{"formula": "beta-Ga2O3", "case": "complex of a N-for-O substitution and H at an interstitial site (N_O–H_i), defect charge 0, O site with coordination number 3, local symmetry Cs", "xc": "RPBE at r2SCAN's lattice", "d(H···O) from the defect H to the closest acceptor it faces [Å]": 1.694, "N–H bond length at the defect [Å]": 1.034}